Simulation summary

Q: What does r²SCAN+rVV10 give for rhombohedral Pu2TeCl2 (No. 166)?
A: The total DOS at the Fermi energy calculated with SOC is 1.38 per eV per atom.

Q: What does r²SCAN with HSE06 band edges give for Zr(Sc) in ZnSc2O4 spinel (in the growth that favours it most) (remark: further charges may be stable)?
A: The formation energy E_f of the defect with charge +1 for a Fermi level at the top of the valence band is -2.93 eV.

Q: What does r²SCAN give for the cubic Y3Au3Sb4(110) surface (No. 220) (top layer half a layer of Sb, then YAu, from the bulk band edges)?
A: The E_vac − E_CBM is 4.15 eV.

Task: estimate the HSE06 result for the cubic NaBa2ReO6(111) surface (No. 225) (top layer half a layer of Na, then Ba, from the bulk band edges).
Answer: valence band maximum below the vacuum level 4.67 eV

Task: estimate the r²SCAN with HSE06 band edges result for B(Si) in orthorhombic dibarium silicide (Ba2Si) (No. 62) (in the growth that favours it most) (remark: further charges may be stable).
Answer: formation energy E_f of the defect with charge +3 for a Fermi level at the top of the valence band 1.52 eV and formation energy E_f of the defect with charge +2 for a Fermi level at the top of the valence band 1.48 eV

Q: What does r²SCAN+rVV10 with HSE06 band edges give for Nd on Sn's site in alpha-SnO (remark: further charges may be stable; 4f levels left out)?
A: The E(+1/0) - E_VBM is 0.26 eV and the donor ionization energy (+1/0) is 0.01 eV.

Task: estimate the r²SCAN result for the triclinic Ba3Si2B6O16(011) surface (No. 2) (top layer O, then BO2, from the bulk band edges).
Answer: valence band maximum below the vacuum level 6.90 eV

Task: estimate the DD-RSH-CAM result for V(Bi) in tetragonal Zr2Pt2GaBi (No. 122).
Answer: E(+1/0) - E_VBM 0.46 eV, donor ionization energy (+1/0) 0.60 eV, acceptor ionization energy (0/−1) 0.65 eV, E_CBM - E(0/−1) 0.41 eV, E(−1/−2) - E_VBM 0.81 eV and E_CBM - E(−1/−2) 0.24 eV

Task: estimate the HSE06 result for the (010) surface of Ba(OH)2·H2O (Pmc21) (ending in OH over 2 H, from the bulk band edges).
Answer: valence band maximum below the vacuum level 6.60 eV

Q: What does r²SCAN give for the orthorhombic LaRhGe2(010) surface (No. 63) (top layer Ge, then La)?
A: The E_surf is 1.32 J m-2.

Q: What does PBE0 give for the In(Ga)–Zn(Ga) center in β-gallium(III) oxide (No. 12)?
A: The E(+1/0) - E_VBM is 1.01 eV and the acceptor ionization energy (0/−1) is 1.33 eV.

Q: What does r²SCAN give for the (110) surface of triclinic zinc orthoborate (Zn3(BO3)2) (No. 2) (top layer ZnO, then Zn2O3)?
A: The energy of occupied surface states above the valence band maximum is 0.56 eV and the mean of the two principal surface stresses (tension positive) is 0.0 N/m.